Simulation summary

HgZnS2 [Pmn21] | DFT-r2SCAN | electron effective mass along the a axis: 0.13 mₑ | electron effective mass along b: 0.13 mₑ | effective mass of electrons along the crystallographic c axis: 0.15 mₑ
Rb2Sr2WO6 [C2/m, no. 12] | DFT-r2SCAN | electron m* at 5° relative to [101]: 0.77 mₑ | electron effective mass along b: 1.3 mₑ | electron m* at 11° relative to [10−1]: 1.4 mₑ
MnSb2F12 [P-1, no. 2] | r2SCAN+U+rVV10 | conduction-band effective mass 8° off the ac-plane normal: 0.74 mₑ | electron effective mass me* at 40° from a: 0.77 mₑ | conduction-band effective mass at 41° from the normal to the (001) plane: 0.78 mₑ
C12H12N2O6 [P-1] | r2SCAN+rVV10 | electron effective mass along the a axis: 1.3 mₑ